According to LDA, the (11-20) surface of B4N2PAs (space group P3m1, no. 156) (5.9 Å thick film) (remark: doubtful: it includes the strain energy of another functional's geometry) has a surface energy of -0.76 J/m2. At the B3LYP level, In4As3Sb (space group P-43m, no. 215) (remark: doubtful: the run may have ended in a false, metastable or unconverged electronic or spin state) shows a calculated band gap of 0.00 eV. In experiments on Cu2O (Pn-3m), a = 4.27 Å and the density is 6.15 g/cm³ (cuprite, 298 K, calculated from X-ray cell). According to r²SCAN, Cu2O (copper oxide) (space group Pn-3m, no. 224) has a lattice constant a of 4.258 Å, a density of 6.157 g/cm³, a mean distance to the nearest neighbour of 1.844 Å and a shortest distance between two atoms of 1.844 Å. According to PBE, the (100) surface of Re2SiGe (space group P21) (14.6 Å film) has a density of states within about 0.2 eV of the Fermi level of 0.694 states/eV per atom.